Computed values

Calculations on the (100) surface of BaSrMg2Bi4 (space group I4mm) (4.6 Å film) with SOGGA (remark: doubtful: it includes the strain energy of another functional's geometry) yield an E_surf of 0.57 J m-2.
With PET-OMAD-S+D3(BJ) (machine-learned potential), we obtain for Cl substituting for S in Cu2CdSiSSe3 (space group Cm) (1 in 4) a substitution energy of 0.98 eV.
With PBEsol, we obtain for Cu3InO6 (space group Cmmm) a density of states N(E) averaged over approximately EF ± 0.4 eV of 0.616 states/eV per atom, a near-EF spin polarization of 0.47 % and a maximum site-projected spin moment of 0.202 μ_B.
With PBEsol, we obtain for P substituting for Te in Y5Te (space group P4/mmm) (1 in 4) a substitution energy of 0.16 eV.
With mBEEF, we obtain for LaY2Cu (space group P4/mmm) a density of states N(E) averaged over approximately EF ± 0.2 eV of 1.258 states/eV per atom and an average vF of 2.999 10⁵ m/s.
With r²SCAN+D3(BJ), we obtain for a sheet of Hf3Ti2S10 an electron affinity (EA) of 5.67 eV.
Calculations on a neutral palladium-on-zinc antisite defect in VPd2Zn (space group No. 123) (32-atom cell) with PBEsol yield a density of states N(E) averaged over approximately EF ± 0.4 eV of 0.685 states/eV per atom.
Calculations on KPF6 (11-20) (space group No. 148) (7.3 Å film) with vdW-DF-cx yield a theoretical bandgap energy of 7.79 eV.
Calculations on Hf8C2N3 (space group C2/m) with LDA yield a density of states N(E) averaged over approximately EF ± 0.4 eV of 0.443 states/eV per atom.
Calculations on a neutral vacant oxygen site in Cu6SnO8 (space group No. 225) (30-atom cell, from the pure elements) with SevenNet-l3i5 (machine-learned potential) yield an energy of formation of 1.88 eV.
With PBEsol, we obtain for AuSn5P4 (space group No. 139) (remark: without LO-TO splitting) a highest optical phonon frequency at Γ of 254 cm⁻¹.
With HSE06, we obtain for the (010) surface of Pt5In2 (space group Cccm) (12.2 Å film) a density of states N(E) averaged over approximately EF ± 0.2 eV of 0.357 states/eV per atom.